hexagonal antiperovskite Ba3SbN (P63/mmc) was studied in the study of doping limits (r2SCAN, against HSE06's band edges), where its EC − EF at the n-type doping limit equals -0.297 eV and its p-type pinning level E_pin − E_VBM equals 0.28 eV.